Computed values

## MgNi2H3 [Cmce], (110) surface, 6.0 Å film
EV93 results
workfunction: 3.52 eV

## orthorhombic Hf4RhPd [Cmmm, orthorhombic], (100) face, 9.2 Å film
r2SCAN+SOC results
workfunction: 3.99 eV

## tetragonal CaPtAl [P4/nmm, tetragonal], (100) face, 10.5 Å film
DFT (PBEsol) results
workfunction: 3.56 eV

## rhombohedral Ta2RuCoSi2 [R-3m, rhombohedral], (11-20) face, 5.9 Å film
BEEF-vdW results
workfunction: 4.63 eV

## monoclinic Fe5Ga [C2/m, monoclinic], (110) face, 10.4 Å film
HISS results
workfunction: 3.66 eV

## trigonal Y3As2Bi [P-3m1, trigonal], (10-10) face, 14.3 Å film
DFT (PBEsol) results
workfunction: 3.97 eV

## IrNi3 [P4/mmm], (110) surface, 7.3 Å film
DFT-LDA results
workfunction: 4.98 eV

## rhombohedral Rh3Cu [R-3m, rhombohedral], (11-20) face, 13.3 Å film
BEEF-vdW results
workfunction: 4.84 eV